Computed values

[rev-vdW-DF2] bare tetragonal SrTiO3(001), TiO2-ended, ordered monolayer of the sulfonic acid C8H18O3S (R-SO3H → RSO3* + H*, R = octyl, H* on a surface anion), areal density 4.95 nm⁻², 3-molecule supercell (remark: not checked against measurements): average reaction energy per adsorbate (uncoated surface and gas as reference, negative = favourable) = -2.61 eV, monolayer formation energy per unit area from the uncoated surface and the gas (negative if favourable) = -12.9 eV/nm²
[RPBE//r2SCAN+rVV10] initially bare hexagonal La2O3(0001) after adsorption of 3.3 HCl per nm², removal of one surface atom as H2O(g), cell area 1.20 nm² (remark: not checked against measurements; a rebuilt layer, which a real surface needn't reach; an upper bound): removal energy of the most easily removed site found, with surface species providing any ligands = 0.70 eV
[DD-PBE0 on r2SCAN geometries] an extra Ca atom in hydrogenated amorphous silicon, with 10% H, charge +2, mean over cells (remark: not checked against measurements; a learned potential made the glass; a saddle is unconfirmed; a lower path may be missing): migration barrier over 10 Å from the lowest-energy site = 2.11 eV
[RPBE//r2SCAN+rVV10] (-111) facet of HfF4, reaction Hf(Me2amd)3* + F* → Hf vacancy + HfF(Me2amd)3(g) (Me2amd = N,N'-dimethylacetamidinate) at a top Hf atom (originally bonded to 6 F), cell area 1.78 nm² (remark: not checked against measurements; a state may be metastable): energy cost of releasing the etch product from the surface into the gas phase = -0.34 eV
[HSE06 ΔSCF on r2SCAN+rVV10 geometries] gaseous dicobalt octacarbonyl (Co2(CO)8), C atom (bonded to O and 2 Co; one of 2 alike), isolated gas-phase molecule: C 1s CEBE (vs. vacuum, calibrated to one measured line) = 293.37 eV, ΔBE(C 1s) vs. gas-phase CH4 (reference C bonded to 4 H) = 2.53 eV
[r2SCAN+rVV10//rev-vdW-DF2] Al(acac)I2 adsorbed on Al/Cu-terminated θ-CuAl2(101), acac: acetylacetonate (remark: the same calculation in rev-vdW-DF2 missed its lab check; some starts fell apart, so it may be short-lived): ΔE_ads (negative for stable adsorption) = -1.27 eV, energy of formation from Al(s), CH4(g), H2O(g), HI(g) and H2(g) = 0.60 eV
[r²SCAN] amorphous 2:1:3 indium-gallium-zinc oxide, Zn atom (bonded to 4 O; to 5 O without the defect; 3.76 Å from the defect) at an O vacancy holding one H (charge -1; as H on metal; the missing O was bonded to 2 In and 2 Zn; nearest metals Zn at 1.7 Å, In at 1.8 Å, Zn at 2.0 Å, In at 2.4 Å and In at 3.5 Å) (remark: not checked against measurements; a learned potential made the glass; it may ionize in a larger cell; metals trap two of the electrons, and in HSE06 such forms are almost never as stable as charge +1; without the cell's charged background, about 0.2 eV higher per unit of positive charge; with the core hole its sign may differ): Zn 1s binding energy shift in the initial-state approximation, relative to the Zn mean in the pristine film = -0.21 eV, initial-state ΔBE(Zn 1s) vs. the same atom without the defect = -0.05 eV
[RPBE ΔSCF on r2SCAN+rVV10 geometries] W(110), with half a layer of O in threefold hollows (2×1), Cl atom (bonded to 3 W of the surface) of reacted HfCl4 (split into Cl3Hf (on O and W) and Cl (on W)), coverage 0.88 per nm² (remark: not checked against measurements; other products may be lower): Cl 2p3/2 binding energy shift relative to Cl bonded to Hf in gas-phase HfCl4 (work function of the adsorbate-free surface added) = -1.84 eV
[ωB97M-V//ωB97X-D3(BJ)] reaction of BCl3 with CH3SH to form BCl2SCH3 and HCl in the gas phase: heat of reaction ΔH at 298 K = -3.3 kJ mol⁻¹, ΔrG(100 °C, 1 bar) = 0.9 kJ mol⁻¹, ΔrG(200 °C, 1 bar) = 2.1 kJ mol⁻¹, ΔrG(300 °C, 1 bar) = 3.1 kJ mol⁻¹, ΔrG(400 °C, 1 bar) = 4.1 kJ mol⁻¹
[r2SCAN ΔSCF on r2SCAN+rVV10 geometries] pristine (10-10)-oriented slab of wurtzite-phase ZnO, surface Zn atom (bonded to 3 O, and to Cl of the adsorbate; level with the adsorbate-free surface's top heavy atom) beside reacted BCl3 (split into BCl2 (on O and Zn) and Cl (on Zn)), at a coverage of 0.75/nm² (remark: its lab check passed, but had no case like this; other products may be lower): Zn 2p3/2 chemical shift referenced to the substrate's own Zn 2p3/2 line = 0.30 eV, Zn 2p3/2 initial-state shift vs. the substrate line = 0.16 eV, final-state relaxation term in BE(Zn 2p3/2) − BE(substrate Zn 2p3/2) = 0.14 eV
[HSE06 (partly with r2SCAN force constants) + T-matrix and Boltzmann transport] α-aluminum(III) oxide, P at an interstitial site, -1 charge state, 1 × 10²⁰ defects per cm³, excluding scattering by free carriers, isotropic average (remark: the same calculation in r2SCAN missed its lab check on dopants that give free carriers; the defect's scattering is probably a little low): lattice thermal conductivity at room temperature with defect scattering from force-constant changes only (defect mass neglected) = 23.7 W m⁻¹ K⁻¹
[HSE06 on r2SCAN geometries] amorphous Ga-Zn oxide (Ga:Zn = 2:1), O atom (bonded to 1 Ga and 2 Zn; 2.80 Å from the defect) at an O vacancy (charge 0; the missing O was bonded to 2 Ga and 1 Zn; nearest metals Ga at 1.5 Å, Ga at 1.6 Å, Zn at 3.3 Å, Ga at 3.3 Å and Ga at 3.5 Å) (remark: such values missed their lab check; a learned potential made the glass): electric quadrupole coupling constant C_Q of the O-17 nucleus = 4.84 MHz
[r²SCAN] Ti2AlN [P6_3/mmc], MAX phase, relaxed shear along [-12-10] on (10-10): volumetric strain at a shear strain of 21% = 1.2 %, volumetric strain at a shear strain of 24.5% = 1.2 %, volumetric strain at a shear strain of 26.2% = 1.2 %, volumetric strain at a shear strain of 28% = 0.9 %
[RPBE on rescaled r2SCAN geometries] aluminium (Al) [Fm-3m], pair of nitrogen and oxygen interstitials, supercell: 108 sites, separation: 3.24 Å, shared host neighbors: none, Al neighbors: 4 for N, 4 for O (remark: not checked against measurements; the interaction reaches far, so further shells and periodic images may matter): binding energy Eb (positive values indicate an attractive interaction) = 0.071 eV
[r2SCAN+rVV10] rutile-structured SnO2 (110) surface without adsorbates, etch step CHF3(g) → CF2 (near the surface, with no covalent bond to it) + F (on 1 Sn) + H (on 1 O) (CHF3 breaking its C-F bond), in-plane cell area of 1.29 nm² (remark: other bonds change too; sensitive to the slab's thickness): Δμ⊥ per cell (initial surface → TS, outward positive) = 0.25 e Å
[harmonic transition-state theory on optB88-vdW//rev-vdW-DF2] reaction Hf(CH3O)(MeCp)2(NH2)* → Hf(CH3O)(MeCp)2* + NH2* on Hf/N-terminated HfN(100) (remark: the same calculation in rev-vdW-DF2 missed its lab check on barriers): log10 k_fwd (s⁻¹) at 200 °C = 5.4, log10 k_fwd (s⁻¹) at 300 °C = 6.6, log10 k_fwd (s⁻¹) at 400 °C = 7.5, log10 kb (s⁻¹ per site, unit coverages) at 300 °C = 12.0
[HSE06 (partly with r2SCAN force constants) + T-matrix and Boltzmann transport] 4H-carborundum, Na-for-C substitution, 4H, hexagonal C site, q=+2, 1 unpaired e⁻, Na in a vacancy–interstitial-like position, 1·10²⁰ defects per cm³, free-carrier scattering neglected, orientation average (remark: the same calculation in r2SCAN missed its lab check on dopants that give free carriers; the defect's scattering is probably a little low; leaves out scattering by the defect's spin or reorientation; may not be converged in the phonon mesh; from a small supercell, whose images affect the defect strongly; rough, as a distortion around the defect is nearly unstable): LTC at room temperature with the defect modelled solely by changes in interatomic force constants = 143 W m⁻¹ K⁻¹
[LAK on r2SCAN geometries] non-crystalline In-Zn oxide of metal composition In:Zn = 1:1, O atom (bonded to 2 In and 1 Zn at 1.95 to 2.15 Å), defect-free, melt-quenched sample 5 (remark: such values missed their lab check; a learned potential made the glass): electric quadrupole coupling constant C_Q of the O-17 nucleus = 2.70 MHz
[PBEsol ΔSCF on HSE06 geometries] a-Al2O3/a-SiO2 stack, O atom (bonded to 1 Si at 1.66 Å and 2 Al at 1.79 to 1.93 Å; 3.3 Å from the defect's centre; 0.2 Å into the amorphous Al2O3 from the interface) at an O vacancy with added 2 H (charge 0; 0.8 Å into the amorphous Al2O3 from the interface) in a stack (remark: atoms' shifts narrowly missed their lab check; one small model of the interface): O 1s core-level shift relative to the same atom in the defect-free structure = -0.22 eV, O 1s chemical shift due to initial-state effects, relative to the same atom in the defect-free system = -0.13 eV, contribution of final-state screening to the oxygen 1s XPS shift compared with the same atom without the defect = -0.09 eV
[harmonic transition-state theory on optB88-vdW//rev-vdW-DF2] reaction Rh(Me-amd)(CO)2* → Rh(Me-amd)(CO)* + CO* on Rh(111) precovered with 5.7 NH per nm², 1.57 nm² cell, Me-amd: N,N'-dimethylacetamidinate (remark: the same calculation in rev-vdW-DF2 missed its lab check on clean surfaces' barriers; may be too fast, as any rise to the separated fragments isn't counted): log10 k_fwd (s⁻¹) at 200 °C = 10.0, log10 k_fwd (s⁻¹) at 300 °C = 10.5, log10 k_fwd (s⁻¹) at 400 °C = 10.9, common logarithm of the reaction probability per surface collision from the gas phase at 300 °C, layer blocking not included = 0.0
[r2SCAN+rVV10] (101)-oriented alpha-cristobalite SiO2 with 4.9 Q3 Si-OH surface sites per nm², gain peak (mostly the O-H stretch of weakly hydrogen-bonded OH bonded to Si) in the infrared difference spectrum (after less before, reacting groups only, field normal to the surface, 20 cm-1 line width) of the step O-SiMe3* + HfCl4 → O-HfCl3* + SiMe3Cl (earlier: SiMe3(NMe2) binds at O-H and loses NMe2 as HNMe2), simulation cell of 1.6 nm² (remark: not checked against measurements; the product may have lower forms): increase in infrared intensity per cell (equivalent single line of the same height) = 63 km/mol
[r2SCAN+rVV10] Ru at the coincidence interface of Rh(111) with two sheets of graphene, one solute atom per 0.81 nm², matched at 13:16 surface cells, rotated by 13.9°, graphene strained by -1.6% and -1.6% (remark: the same calculation in r2SCAN missed its lab check; an idealized interface, with no sites tried inside the graphene; the host has moments that may be an artifact): change in Griffith work of interfacial separation per solute atom (Rice-Wang, negative if embrittling), solute on the rhodium fracture surface = 0.01 eV, Δ(2γ_int), solute on the Rh fracture surface = 0.00 J m⁻²
[G0W0@ωB97X-D3(BJ)//ωB97X-D3(BJ)] gaseous Mo(NtBu)2(OH), name: bis(tert-butylimido)(hydroxo)molybdenum (remark: not checked against measurements): BE of occupied level 7 (levels counted from the highest, degeneracies grouped) = 11.8 eV, BE of occupied level 8 (levels counted from the highest, degeneracies grouped) = 11.9 eV, BE of occupied level 9 (levels counted from the highest, degeneracies grouped) = 12.0 eV, BE of occupied level 10 (levels counted from the highest, degeneracies grouped) = 12.2 eV, BE of occupied level 11 (levels counted from the highest, degeneracies grouped) = 12.2 eV, BE of occupied level 12 (levels counted from the highest, degeneracies grouped) = 12.3 eV
[rev-vdW-DF2] SiH3N(CH3)2 adsorbed on a silicon-terminated Mo3Si(110) slab precovered with 16.3 oxygen atoms per nm², A = 1.35 nm² (remark: this method missed its lab check on clean surfaces; the surface itself rearranges; the layer rearranges into a lower form than its reference; it may split as it lands; the search may have missed a lower arrangement of the layer; may include a further rebuilding of the surface): ΔE_ads (negative for stable adsorption) = -2.22 eV
[r2SCAN on rescaled PBEsol geometries] platinum (Pt) [Fm-3m], freestanding 0.68-nm-thick (111)-oriented thin film, 3-atomic-layer slab, ordered H adsorption on the top side at a coverage of 7.5 × 10¹⁴ atoms/cm², conduction along [10-1] at 300 K (remark: not checked against measurements): ballistic electrical conductance per unit transverse length = 12.4 G₀/nm, ballistic conductance per unit cross-sectional area = 1.41 ×10¹⁵ S/m², ballistic conductance per unit area relative to bulk = 0.694, conductivity normalised by its bulk value at the same constant τ = 0.549, ballistic conductance ratio G/G_clean (same crystallographic direction) = 0.782
[r2SCAN with half a core hole] non-crystalline In-Zn oxide of metal composition In:Zn = 2:1, O atom (of a hydroxyl; neighbours Zn at 2.05 Å (which has 4 O), In at 2.21 Å (6 O), Zn at 2.30 Å (5 O); H at 0.996 Å; 1.0 Å from the defect) at interstitial H (charge +1; as a hydroxyl; nearest metals Zn at 2.4 Å, In at 2.7 Å, In at 2.7 Å, Zn at 2.8 Å and In at 2.9 Å), broadening width 1 eV, energies corrected to reproduce the experimental peak in ZnO (remark: such values missed their lab check; a learned potential made the glass; includes a lasting rearrangement of the glass): O K-edge onset energy (σ = 0.25 Mb) = 533.58 eV, normalized first moment of the O K-edge XAS spectrum over 528–548 eV = 539.79 eV, O K-edge XAS peak position (1st of 2 peaks) = 535.8 eV, hν at the 2nd of 2 O K-edge absorption maxima = 540.9 eV
[HSE] oxygen interstitial close to the amorphous HfO2/amorphous InGa3Zn2O8 interface, 2.5 Å into amorphous HfO2 from interface 1, bonded to 2 Hf + 1 O at charge +2 and to 3 Hf + 1 Zn at charge -2 (remark: one site in one model; includes a wider rearrangement of the stack; the defect moves or rebonds away from this site; this method missed its lab check; includes rebonding): ΔQ (0/-2) = 17.7 amu^½ Å
[r2SCAN on HSE06 geometries] 2H-aluminium nitride, N vacancy defect neighboring a Hf-for-Al substitution, charge 0, spin 1, about Cs symmetry, nucleus: N with 4 Al at 1.90 to 1.93 Å and 1 Hf at 2.90 Å, 2.9 Å from the atom with the most spin (remark: in a test radical the isotropic part was over 25% off the all-electron value): isotropic hyperfine parameter A_iso of ¹⁴N = 12.1 MHz, ¹⁴N anisotropic hyperfine constant b (A∥ = a + 2b) = 1.17 MHz
[r2SCAN on r2SCAN+rVV10 geometries] NH2/NH-terminated β-Si3N4(10-10) with 4.5 NH2 nm⁻² and 4.5 NH nm⁻², surface N atom (bonded to 2 H and Si, and to B of the adsorbate; donating 2 H bonds to N; 0.1 Å above the adsorbate-free surface's top heavy atom) beside intact adsorbed BCl3, at a coverage of 0.76/nm²: ground-state q_Bader(N) = -1.81 e, Bader charge on N in the core-hole state, including the charge of the hole = -1.57 e
[HSE06 ΔSCF on r2SCAN+rVV10 geometries] dimerized Si(100) (2×1) with a monolayer of H, one on each dimer atom, C atom (in C11H21O2; bonded to 3 H and C; one of 6 alike) of reacted 2,2,6,6-tetramethyl-3,5-heptanedione (enol) (turned into C11H21O2 (with H from the slab, on Si)), at a coverage of 0.42/nm² (remark: not checked against measurements; other products may be lower): core-level C 1s binding-energy shift (relative to C bonded to 3 H and C in gaseous Hthd, a mean over 6 such atoms) = -0.98 eV
[HSE06 on r2SCAN+rVV10 geometries] free-standing (001) slab of polar orthorhombic (Pca21) HfO2 with 3 cation layers, polar axis: c, cell area: 26 Å², adsorbed H2O: 2 per face, H⁺ moved from positive to negative face: 1 (remark: not checked against measurements; the bare film is only metastable): cumulative H2O adsorption energy per cell on the initially bare film (negative if energetically favoured) = -7.753 eV
[PW6B95-D3(BJ)//ωB97X-D3(BJ)] gas-phase ligand exchange Cu(P(CH3)3)(acac) + Zn(C2H5)2 → Cu(P(CH3)3)(C2H5) + Zn(C2H5)(acac), acac: acetylacetonate (remark: not checked against measurements): heat of reaction ΔH at 298 K = 6.8 kJ mol⁻¹